Q: What does HSE06 on r²SCAN geometries give for an O atom (bonded to 1 In and 2 Ga; to 1 In, 2 Ga and 1 Zn without the defect; 3.78 Å from the defect) at an O vacancy with one H 3.9 Å away (charge -1; as H on metal; the missing O was bonded to 2 Ga and 1 Zn; the metals nearest to the vacant site are Zn at 1.2 Å, Ga at 1.8 Å, Ga at 2.2 Å, Zn at 3.1 Å and Zn at 3.6 Å) in non-crystalline In–Ga–Zn oxide with [In]:[Ga]:[Zn] = 1:3:2 (remark: such values missed their lab check; a learned potential made the glass; metals trap two of the electrons, and in HSE06 such forms are almost never as stable as charge +1; includes a lasting rearrangement of the glass)?
A: The C_Q (e²qQ/h) of ¹⁷O is 4.11 MHz.

Task: estimate the HSE06 result for an Al atom (bonded to 4 O at 1.71 to 1.80 Å; 1.8 Å from the defect's centre; 1.8 Å into the amorphous Al2O3 from the interface) at an O vacancy (charge 0; at the interface) in a stack of Al2O3/In0.5Ga0.5As(001) stack (cation-terminated substrate) (remark: one small model of the interface; the alloy is an ordered stand-in; includes a wider rearrangement of the stack; its carriers may lie in a trap of the stack's own; atoms move off their sites).
Answer: ground-state intrinsic atomic orbital (IAO) charge on the aluminum atom 1.35 e

Q: What does PBEsol on HSE06 geometries give for substitutional sulfur adjacent to substitutional tin (SSi–SnSi) in diamond cubic Si (#227) (charge +1, spin 1/2, about C3v symmetry, nucleus: Sn with 3 Si at 2.53 Å and 1 S at 2.65 Å, part of the defect, 4.03 Å from the atom with the most spin) (remark: probably depends on the cell's size)?
A: The Voronoi atomic spin population ρ is 0.060 electrons.

Task: estimate the HSE06 at r²SCAN's lattice result for Li on Mg's site next to interstitial H in MgO (Fm-3m) (charge 0, Cs symmetry, local vibrational mode: the highest of 2, mainly a stretch of O-H) (remark: rough, as the stretch pulls hard on its neighbours).
Answer: harmonic wavenumber ν̃ 3604 cm⁻¹

Q: What does r²SCAN+rVV10 give for the band of the C-H stretch of CH3 bonded to N (mixed with the antisymmetric C-H stretch of CH3 bonded to N; the higher in wavenumber of 2 such; 2 modes per cell) at the reacting site before the step N-Hf(NH2)(NMe2)2* + NH3 → N-Hf(NH2)2(NMe2)* + HNMe2 (earlier: Hf(NMe2)4 binds at N-H and loses NMe2 as HNMe2, then NH3 replaces the grafted group's NMe2 with NH2, releasing HNMe2) on β-Si3N4(0001) with 6.0 NH2/nm² and 6.0 NH/nm² (1.5 nm² supercell) (remark: not checked against measurements)?
A: The IR band intensity per simulation cell (electric field along the surface normal) is 15 km/mol.

Q: What does transition-state theory on rev-vdW-DF2//r²SCAN+rVV10 give for the reaction O-H* + AsCl3 → O-AsCl2* + HCl (first ligand exchange) on hydroxylated monoclinic HfO2(-111), with 2.3 terminal OH and 2.3 bridging OH per nm² (1.31 nm² surface cell) (remark: r2SCAN+rVV10 missed its lab check on barriers; the products lie above the transition state; the reference surface relaxed to a lower form; the surface rearranged as it relaxed)?
A: The lg(k/s⁻¹) for passage over the barrier from the adsorbed state at 100 °C is 8.2, the lg(k/s⁻¹) for passage over the barrier from the adsorbed state at 200 °C is 9.1, the lg(k/s⁻¹) for passage over the barrier from the adsorbed state at 300 °C is 9.6 and the lg(k/s⁻¹) for passage over the barrier from the adsorbed state at 400 °C is 10.1.

Q: What does PBEsol on rescaled r²SCAN geometries give for the substitutional-interstitial V-N pair (V on the Cu site) in Cu (#225) (108-atom host supercell) (remark: not checked against measurements; only an order of magnitude, with no vibrational entropy)?
A: The log10 of the equilibrium association constant K = [XY]/([X][Y]) in dilute solution at 100 °C (pair and free-solute concentrations per host atom) is 22.1 and the log10 of the equilibrium association constant K = [XY]/([X][Y]) in dilute solution at 400 °C (pair and free-solute concentrations per host atom) is 12.6.

Task: estimate the PBEsol result for CdS (F-43m) (in shear on (111) along [1-10], other stresses relaxed) (remark: the same calculation in r2SCAN missed its lab check).
Answer: theoretical strength in shear τth (first local maximum of the Cauchy stress) 2.40 GPa

Q: What does rev-vdW-DF2 give for an ordered monolayer of the phosphonic acid C6H6F9O3P (R-PO(OH)2 → RPO3H* + H*, R = 1H,1H,2H,2H-perfluorohexyl, H* on a surface anion) on WO3(001) (monoclinic, clean surface) (Γ = 1.84 molecules nm⁻², 1/cell) (remark: this kind of calculation missed its lab check; such changes were mostly too negative; protons moved, so the layer isn't quite the equation's product)?
A: The Φ_coated − Φ_uncoated (step in E_vac at zero band bending) is -0.48 eV.

Task: estimate the HSE06 result for Cl on O's site in amorphous Ga-Zn oxide (Ga:Zn = 1:2) (at an O site originally bonded to Ga at 1.86 Å, Ga at 1.88 Å, Zn at 1.96 Å, Fermi level at the conduction band minimum, against ½Cl2 and ½O2) (remark: a learned potential made the glass; not checked against measurements; one site in one model; includes a lasting rearrangement of the glass).
Answer: energy required to form the defect in charge state +1 2.40 eV and energy required to form the defect in charge state -1 3.17 eV

Q: What does HSE06-D3(BJ)//r²SCAN+rVV10 give for the reaction AlBr2* + F* + HBr(g) → AlBr3* + HF(g) at a top Al atom (originally bonded to 3 F and 3 O) on fluorinated α-Al2O3(0001), with 10.2 F per nm² (in a rebuilt form of the surface, 1.37 nm² cell) (remark: not checked against measurements; a state may be metastable; the surface has many rebuilt forms, and lower ones may exist)?
A: The ligand-uptake reaction energy is 0.44 eV.

Q: What does HSE06 on r²SCAN geometries give for an O atom (bonded to 4 In; 3.93 Å from the defect) at interstitial H (charge -1; as H on metal; nearest metals In at 2.1 Å, In at 2.2 Å, In at 2.4 Å, In at 2.5 Å and In at 3.2 Å) in amorphous form of In2O3 (remark: such values missed their lab check; a learned potential made the glass; usually not the lowest form at this charge; includes a lasting rearrangement of the glass; the sign means little, as η is near 1)?
A: The C_Q (e²qQ/h) of ¹⁷O is -2.51 MHz.

Task: estimate the r²SCAN result for a Ga atom (neighbours O at 1.84, 1.88 and 1.90 Å; H at 1.54 Å; nearest metal In at 3.02 Å; 1.54 Å from the defect) at an O vacancy with one H 3.7 Å away (charge -1; as H on metal; the missing O was bonded to 1 In and 2 Ga; the metals nearest to the vacant site are In at 1.5 Å, In at 2.0 Å, In at 2.4 Å, In at 3.3 Å and Ga at 3.3 Å) in amorphous In-Ga oxide (In:Ga = 1:1) (remark: such values missed their lab check; a learned potential made the glass; it may ionize in a larger cell; metals trap two of the electrons, and in HSE06 such forms are almost never as stable as charge +1).
Answer: ⁷¹Ga quadrupole coupling constant (C_Q) -31.8 MHz and electric-field-gradient (EFG) asymmetry η 0.09

Task: estimate the r²SCAN result for an Au atom inserted into amorphous Al2O3 (q = +1, average of the lowest-energy sites of the cells) (remark: this method missed its lab check; a learned potential made the glass).
Answer: distance from Au to its nearest neighbor 2.06 angstrom

Task: estimate the ωB97M-V//ωB97X-D3(BJ) result for the gas-phase abstraction CrO2Cl2 + CH3 → CrO2Cl + CH3Cl (remark: this method missed its lab check on transition metals' reaction enthalpies).
Answer: H(products) − H(reactants) at 298 K -93.6 kJ mol⁻¹, Gibbs free energy of reaction at 100 °C and 1 bar -104.0 kJ mol⁻¹, Gibbs free energy of reaction at 200 °C and 1 bar -105.8 kJ mol⁻¹, Gibbs free energy of reaction at 300 °C and 1 bar -107.4 kJ mol⁻¹ and Gibbs free energy of reaction at 400 °C and 1 bar -108.6 kJ mol⁻¹

Task: estimate the ωB97M-V//ωB97X-D3(BJ) result for the reactant complex (RC) of the silylation Ta(CH3)3Cl2(g) + Si2H6(g) → Ta(SiH3)(CH3)2Cl2(g) + SiH3CH3(g) (spin multiplicity 1) (remark: not checked against measurements).
Answer: enthalpy relative to the separated reactants at 298 K -9.4 kJ mol⁻¹

Q: What does RPBE//rev-vdW-DF2 give for Cl transfer to the surface (SiCl3OH* → SiCl2OH* + Cl*) on the Si-terminated Mo3Si(110) slab with a preadsorbed O layer of 11.8 atoms nm⁻² (1.35 nm² surface supercell) (remark: the surface itself rearranges; it may split as it lands; the layer has a lower arrangement that the search missed; the reactant is unbound in this method, so this means little)?
A: The reaction barrier measured from the adsorbed reactant is 1.33 eV.

Q: What does r²SCAN give for a silver interstitial (Ag_i) in cubic perovskite SrTiO3?
A: The closest silver–oxygen distance, charge state +3 is 1.97 angstrom, the closest silver–oxygen distance, charge state +2 is 2.09 angstrom and the closest silver–oxygen distance, charge state +1 is 2.19 angstrom.

Q: What does optB88-vdW//rev-vdW-DF2 give for the surface step SiH4* → SiH3* + H* on the Ni termination of δ-Ni2Si(100) (cell axes b < a < c) covered beforehand with 5.7 CO per nm² (1.05 nm² surface supercell) (remark: the same calculation in rev-vdW-DF2 missed its lab check on clean surfaces' barriers; the layer rearranges into a higher form than its reference, and a lower one may exist; it may split as it lands; no saddle was found on the path)?
A: The E_max(proposed path) − E(adsorbed reactant) is 0.07 eV.

Task: estimate the ωB97X-D3(BJ) result for the reaction of InCl3 with HBr to form InBrCl2 and HCl in the gas phase.
Answer: distance between the In and Cl atoms of the reacting bond in the first reactant 2.28 angstrom, Mayer bond order of the reacting In-Cl bond in the first reactant 1.06, q(In) (Hirshfeld, reactant 1) 0.67 e, r(H-Br) for the reacting bond of reactant 2 1.42 angstrom and H–Br Mayer bond order in the second reactant (reacting bond) 0.99

Q: What does r²SCAN on HSE06 geometries give for a substitutional beryllium impurity at the gallium site adjacent to a substitutional manganese impurity at the gallium site (BeGa–MnGa) in wurtzite GaN (#186) (charge +1, spin 1, about Cs symmetry, nucleus: Ga with 4 N at 1.93 to 2.03 Å, 3.22 Å from the atom with the most spin, mean of 2 alike)?
A: The ⁶⁹Ga nuclear quadrupole coupling eQV_zz/h is 21.9 MHz and the Voronoi atomic spin population ρ is 0.007 electrons.

Q: What does r²SCAN with semicore states give for a Ga atom (bonded to 4 O at 1.81 to 1.88 Å) in amorphous Ga-Zn oxide (Ga:Zn = 5:1) (defect-free, quenched sample 8) (remark: such values missed their lab check; a learned potential made the glass; the sign means little, as η is near 1)?
A: The ⁷¹Ga quadrupole coupling constant (C_Q) is 10.7 MHz.

Q: What does rev-vdW-DF2//r²SCAN+rVV10 give for the reaction Cr(hfac)2* + F* → Cr vacancy + CrF(hfac)2(g) at a top Cr atom (originally bonded to 5 F) on 5-coordinated surface site of CrF3 (01-12) (surface unit cell of 1.27 nm²) (remark: not checked against measurements; a state may be metastable; includes a rearrangement of the surface; its electronic state is in doubt)?
A: The etch product desorption energy is 4.40 eV.

Q: What does HSE06 give for a regular Zn atom (as a self-trapping site) near the interface of amorphous HfO2 on amorphous InGaZn4O7 (6.8 Å from interface 1 in a-InGaZn4O7, coordinated by 4 O) (remark: one site in one model; shallow levels aren't counted)?
A: The thermodynamically stable charge state for all Fermi levels in the gap of amorphous InGaZn4O7 is 0.00 e.